formula, case, theory, remark, result
amorphous indium gallium zinc oxide with an atomic ratio of In:Ga:Zn = 2:1:2, "O atom (bonded to 1 In, 1 Ga and 2 Zn; 3.80 Å from the defect) at interstitial H (charge +1; as a hydroxyl; nearest metals Zn at 2.5 Å, Zn at 2.5 Å, Ga at 2.5 Å, In at 2.7 Å and In at 3.2 Å)", HSE06 on r²SCAN geometries, such values missed their lab check; a learned potential made the glass, ¹⁷O QCC (C_Q) -2.94 MHz
amorphous In-Ga mixed oxide with a molar In-to-Ga ratio of 1:5, "O atom (bonded to 3 Ga at 1.81 to 1.95 Å), quenched sample no. 3, free of defects", r²SCAN with semicore states, such values missed their lab check; a learned potential made the glass, ¹⁷O QCC (C_Q) 5.77 MHz
a-In2O3, "O atom (bonded to 3 In; 3.91 Å from the defect) at an O vacancy holding one H (charge +1; as H on metal; the missing O was bonded to 3 In; nearest metals In at 2.1 Å, In at 2.2 Å, In at 2.3 Å, In at 3.1 Å and In at 3.2 Å)", LAK on r²SCAN geometries, such values missed their lab check; a learned potential made the glass, ¹⁷O QCC (C_Q) 5.71 MHz
amorphous Ga-Zn mixed oxide with a molar Ga-to-Zn ratio of 1:5, "O atom (bonded to 1 Ga and 3 Zn; 2.11 Å from the defect) at interstitial H (charge -1; as a hydroxyl; nearest metals Zn at 2.3 Å, Zn at 2.3 Å, Zn at 2.4 Å, Zn at 2.4 Å and Zn at 2.5 Å)", DFT (r2SCAN), "such values missed their lab check; a learned potential made the glass; it may ionize in a larger cell; metals trap two of the electrons, and in HSE06 such forms are almost never as stable as charge +1; includes a lasting rearrangement of the glass; the sign means little, as η is near 1", ¹⁷O QCC (C_Q) -2.71 MHz; asymmetry parameter η of the electric field gradient tensor 0.92
amorphous indium gallium zinc oxide with an atomic ratio of In:Ga:Zn = 10:1:1, "O atom (of a hydroxyl; neighbours Zn at 2.05 Å (which has 5 O), In at 2.26 Å (6 O), In at 2.27 Å (6 O); H at 0.968 Å; 0.97 Å from the defect) at interstitial H (charge +1; as a hydroxyl; nearest metals Zn at 2.5 Å, In at 2.7 Å, In at 2.8 Å, In at 2.8 Å and In at 3.4 Å)", HSE06 on r²SCAN geometries, such values missed their lab check; a learned potential made the glass, ¹⁷O QCC (C_Q) -6.71 MHz; asymmetry parameter η of the electric field gradient tensor 0.24
amorphous Ga-Zn oxide (Ga:Zn = 2:1), "O atom (bonded to 2 Ga and 1 Zn; 3.93 Å from the defect) at interstitial H (charge -1; as H on metal; nearest metals Zn at 1.6 Å, Ga at 1.8 Å, Ga at 2.9 Å, Zn at 3.1 Å and Zn at 3.2 Å)", HSE06 on r²SCAN geometries, such values missed their lab check; a learned potential made the glass; usually not the lowest form at this charge, ¹⁷O QCC (C_Q) 5.74 MHz
amorphous In-Zn mixed oxide with a molar In-to-Zn ratio of 1:2, "O atom (bonded to 1 In and 3 Zn; to 1 In and 2 Zn without the defect; 3.61 Å from the defect) at an O vacancy with two H 4.1 and 4.2 Å away (charge 0; as two H on metals; the missing O was bonded to 4 In; the metals nearest to the vacant site are In at 2.3 Å, In at 2.6 Å, In at 2.6 Å, In at 2.8 Å and Zn at 3.0 Å)", LAK on r²SCAN geometries, such values missed their lab check; a learned potential made the glass, ¹⁷O QCC (C_Q) -1.21 MHz
amorphous Ga-Zn mixed oxide with a molar Ga-to-Zn ratio of 1:2, "O atom (bonded to 1 Ga and 2 Zn; to 1 Ga and 3 Zn without the defect; 3.71 Å from the defect) at an O vacancy (charge +2; the missing O was bonded to 3 Zn; nearest metals Zn at 1.8 Å, Zn at 1.9 Å, Ga at 3.0 Å, Ga at 3.1 Å and Ga at 3.2 Å)", DFT (r2SCAN), "such values missed their lab check; a learned potential made the glass; includes a lasting rearrangement of the glass; the sign means little, as η is near 1", ¹⁷O QCC (C_Q) 3.46 MHz; asymmetry parameter η of the electric field gradient tensor 0.99
amorphous indium gallium zinc oxide with an atomic ratio of In:Ga:Zn = 2:3:1, "O atom (bonded to 1 In, 1 Ga and 1 Zn; 3.63 Å from the defect) at an O vacancy (charge +2; the missing O was bonded to 1 In and 2 Ga; nearest metals Ga at 1.9 Å, In at 2.0 Å, Ga at 2.2 Å, In at 2.9 Å and Ga at 3.6 Å)", LAK on r²SCAN geometries, such values missed their lab check; a learned potential made the glass; includes a lasting rearrangement of the glass, ¹⁷O QCC (C_Q) 4.57 MHz
amorphous In-Ga-Zn oxide (In:Ga:Zn = 1:2:1), "O atom (bonded to 2 In and 2 Ga; 3.06 Å from the defect) at interstitial H (charge +1; as a hydroxyl; nearest metals Ga at 2.5 Å, Ga at 2.5 Å, Zn at 2.9 Å, In at 3.0 Å and In at 3.9 Å)", HSE06 on r²SCAN geometries, such values missed their lab check; a learned potential made the glass, ¹⁷O QCC (C_Q) -3.02 MHz
amorphous In-Zn oxide (In:Zn = 1:3), "O atom (bonded to 2 In and 2 Zn; 3.59 Å from the defect) at interstitial H (charge -1; as H on metal; nearest metals Zn at 1.6 Å, In at 1.9 Å, Zn at 2.7 Å, Zn at 3.0 Å and Zn at 3.1 Å)", DFT (r2SCAN), such values missed their lab check; a learned potential made the glass; usually not the lowest form at this charge, ¹⁷O QCC (C_Q) 2.55 MHz; asymmetry parameter η of the electric field gradient tensor 0.44
amorphous In-Ga mixed oxide with a molar In-to-Ga ratio of 3:1, "O atom (bonded to 3 In; 2.74 Å from the defect) at an O vacancy holding one H (charge +1; as H on metal; the missing O was bonded to 4 In; nearest metals In at 1.9 Å, In at 2.3 Å, In at 2.6 Å, In at 2.8 Å and In at 3.3 Å)", DFT (r2SCAN), such values missed their lab check; a learned potential made the glass, ¹⁷O QCC (C_Q) 4.95 MHz; asymmetry parameter η of the electric field gradient tensor 0.12
amorphous indium gallium zinc oxide with an atomic ratio of In:Ga:Zn = 1:4:1, "O atom (bonded to 2 Ga and 2 Zn; 2.56 Å from the defect) at interstitial H (charge -1; as a hydroxyl; nearest metals Ga at 2.3 Å, Ga at 2.4 Å, Ga at 2.6 Å, Ga at 2.7 Å and Ga at 2.8 Å)", LAK on r²SCAN geometries, "such values missed their lab check; a learned potential made the glass; metals trap two of the electrons, and in HSE06 such forms are almost never as stable as charge +1; includes a lasting rearrangement of the glass", ¹⁷O QCC (C_Q) -4.88 MHz
amorphous In-Zn mixed oxide with a molar In-to-Zn ratio of 5:1, "O atom (bonded to 3 In and 1 Zn; 3.97 Å from the defect) at an O vacancy with one H 3.7 Å away (charge -1; as H on metal; the missing O was bonded to 3 In; the metals nearest to the vacant site are In at 1.9 Å, In at 2.0 Å, In at 2.4 Å, In at 2.7 Å and Zn at 4.0 Å)", HSE06 on r²SCAN geometries, "such values missed their lab check; a learned potential made the glass; the structure isn't a minimum in HSE06; it may ionize in a larger cell; metals trap two of the electrons, and in HSE06 such forms are almost never as stable as charge +1; the sign means little, as η is near 1", ¹⁷O QCC (C_Q) -1.88 MHz
amorphous indium gallium zinc oxide with an atomic ratio of In:Ga:Zn = 3:2:1, "O atom (bonded to 1 Ga and 3 Zn; 3.85 Å from the defect) at interstitial H (charge +1; as a hydroxyl; nearest metals Ga at 2.2 Å, Ga at 2.4 Å, Zn at 2.5 Å, In at 3.0 Å and In at 3.0 Å)", LAK on r²SCAN geometries, such values missed their lab check; a learned potential made the glass, ¹⁷O QCC (C_Q) -2.16 MHz
amorphous In-Zn oxide (In:Zn = 2:1), "O atom (bonded to 3 In; 2.93 Å from the defect) at an O vacancy holding one H (charge +1; as H on metal; the missing O was bonded to 2 In and 2 Zn; nearest metals Zn at 1.8 Å, Zn at 2.0 Å, In at 2.1 Å, In at 3.0 Å and In at 3.7 Å)", HSE06 on r²SCAN geometries, such values missed their lab check; a learned potential made the glass; includes a lasting rearrangement of the glass, ¹⁷O QCC (C_Q) 4.39 MHz